Calculated properties

Calculations on a neutral Al vacancy (site 4 of 4) in GaAl2N3 [Cm] (36-atom cell, from the pure elements) with r2SCAN meta-GGA yield a formation energy of 9.51 eV. Calculations on the neutral point defect Va_Sn in SnTaS2 [P63/mmc] (32-site supercell, all Δμ = 0 relative to the elemental phases) with GGA-PBE (remark: doubtful: it includes the strain energy of another functional's geometry) yield a formation energy of 0.50 eV. Calculations on the neutral point defect Va_N (next to 1 Hf and 5 Ti) in Ti3Hf2N5 [I4/mmm] (50-site supercell, all Δμ = 0 relative to the elemental phases) with r2SCAN+D3(BJ)-ATM (remark: doubtful: it includes the strain energy of another functional's geometry) yield a formation energy of 3.14 eV. Calculations on the neutral point defect Ge_Si (site 2 of 10) in Ge2Si5 [Cm] (silicon-rich, 42 atoms/cell) with MACE-MPA-0 (machine-learned potential) yield a formation energy of 0.02 eV. Calculations on a neutral Si vacancy (next to 3 Mo, 1 Ru and 4 Si) in RuMo3Si8 [Cmmm] (24-atom cell, from the pure elements) with MACE-MPA-0 (machine-learned potential) yield a formation energy of 1.53 eV. Calculations on the neutral point defect H_i in trigonal Te [P3221] (27-site supercell, all Δμ = 0 relative to the elemental phases) with GGA-PBE (remark: doubtful) yield a formation energy of 1.27 eV. With GGA-PBE, we obtain for the neutral point defect Va_S (site 2 of 3) in W2S3Se [P3m1] (24-site supercell, all Δμ = 0 relative to the elemental phases) (remark: doubtful: it includes the strain energy of another functional's geometry) a formation energy of 3.12 eV. Calculations on the neutral point defect Cu_Sn in stannite SnZnCu2S4 (32-site supercell, all Δμ = 0 relative to the elemental phases) with MACE-MPA-0+D3(BJ) (machine-learned potential) yield a formation energy of 1.35 eV. With GGA-PBEsol, we obtain for a neutral Sb vacancy in pyrite-type PtSb2 [Pa-3] (24-atom cell, Pt-rich) a formation energy of 2.08 eV. With GGA-PBE, we obtain for a neutral Li vacancy (site 1 of 2) in Li2TaNbO6 [R3] (40-atom cell, from the pure elements) (remark: doubtful: it includes the strain energy of another functional's geometry) a formation energy of 5.09 eV. With DFT-LDA, we obtain for the neutral point defect Mo_Se (site 3 of 3) in Mo4S5Se3 [P3m1] (36-site supercell, all Δμ = 0 relative to the elemental phases) (remark: doubtful: it includes the strain energy of another functional's geometry) a formation energy of 4.99 eV. Calculations on the neutral point defect In_Al (site 1 of 2) in Al2InScN4 [P2/m] (32-site supercell, all Δμ = 0 relative to the elemental phases) with GGA-PBE (remark: doubtful: it includes the strain energy of another functional's geometry) yield a formation energy of 4.05 eV.